{"formula": "isolated Hf atom on a single MoSe2 layer", "xc": "r2SCAN+rVV10", "remark": "this method missed its lab check on metal adatoms; functionals disagree on its spin; one such structure, met by chance", "adsorption energy from the free atom, once it has entered or rearranged the surface [eV]": -4.563}
{"formula": "Zn monomer on bare GaN(10-10)", "xc": "r2SCAN+rVV10", "remark": "this method missed its lab check on metal adatoms; a lower site may have been missed; one such structure, met by chance", "adsorption energy from the free atom, once it has entered or rearranged the surface [eV]": -1.302}